rev-vdW-DF2 run on adsorbed SiHI3 on Si-terminated TaSi2(10-12) finished: d_max(I-Si) within the adsorbate = 2.46 angstrom, intramolecular Si–H bond length of the adsorbed species = 1.53 angstrom